* In2Al (space group I4/mcm): optB88-vdW (remark: doubtful: it includes the strain energy of another functional's geometry) ΔHf 0.07 eV per atom
* thortveitite-type In2Si2O7: PET-OMAD-S (machine-learned potential) shear modulus (VRH average) 61.20 GPa, Hill Young's modulus EH 162.6 GPa, Poisson's ratio from the Hill-averaged bulk and shear moduli 0.328, longitudinal sound velocity vl (polycrystalline) 6.931 km s⁻¹, polycrystalline shear wave velocity 3.504 km s⁻¹, θD from the mean sound velocity 510.2 K
* TiGeO4 (space group P2/c), on the lattice of SnGeO4: HSE06 calculated min. direct gap 3.859 eV
* Ga7P2Bi4Sb (space group R3m): r²SCAN mass per unit volume 6.385 g/cm³, mean nearest-neighbor separation 2.572 Å, a 4.291 Å, length of lattice vector c 73.77 Å, mean Bi-site bond distance (CN = 4) 2.694 Å
* SnHfSi2O7 (space group C2): r²SCAN max. Γ phonon freq. (computed cell) 1023 cm-1
* MgNb2Ir3 (space group P4/mmm): r²SCAN density of states within about 0.2 eV of the Fermi energy 0.750 states/eV per atom
* GaBiS2 (space group P2/c): HSE06 average volume per atom 22.5 Å³ per atom
* Ti3Mo (space group Imma): PET-OMAD-S (machine-learned potential) average volume per atom 15.8 Å³ per atom
* ScPdP (space group F-43m): MS2 me* 0.65 m₀
* YRuIr (space group Imma), +3% biaxial strain in (001), no Poisson relaxation: r²SCAN lowest Γ-point phonon frequency excluding acoustic modes (imaginary reported as negative) -50.19 cm-1
* Ga2S3 (space group Imm2), +1% biaxial strain in (001), no Poisson relaxation: HSE06 calculated VBM–CBM gap 2.60 eV; vs measured: unstrained Ga2S3 (Cc): band gap = 3.2 eV
* Hg4Se2STe (space group Pm), lattice fixed to that of Cd4Se2STe: PET-OMat-S (machine-learned potential) (remark: without LO-TO splitting) highest phonon wavenumber at q = 0 (without LO–TO splitting) 231 cm-1
* Nb5Cr (space group Cmmm): HSE06 ΔHf 0.23 eV per atom
* WAl (space group Pm-3m): GW (G0W0@PBE) calculated VBM–CBM gap 0.00 eV
* BaSrSbCl (space group R3m): PBEsol (remark: without LO-TO splitting) highest phonon wavenumber at q = 0 (without LO–TO splitting) 130 cm-1
* Bi3Sb3WO12 (space group R3): r²SCAN calculated VBM–CBM gap 2.71 eV